{"compound": "atomic P on the Si-terminated hexagonal MoSi2(10-11) surface", "system": "1.4 P/nm², most stable site", "method": "rev-vdW-DF2", "height of the phosphorus atom over the uppermost atoms of the pristine surface [angstrom]": 0.64, "distance from the phosphorus atom to its nearest silicon neighbor [angstrom]": 2.32, "distance from the phosphorus atom to its nearest molybdenum neighbor [angstrom]": 2.74, "Bader charge of the phosphorus atom [e]": -0.89}
{"compound": "P at a subsurface interstitial site of Mo(100)", "system": "1.3 × 10¹⁴ P atoms/cm², most stable position in the 2.15–4.3 Å depth range", "method": "rev-vdW-DF2", "height of the phosphorus atom over the uppermost atoms of the pristine surface [angstrom]": -4.30, "distance from the phosphorus atom to its nearest molybdenum neighbor [angstrom]": 2.18, "Bader charge of the phosphorus atom [e]": -0.92}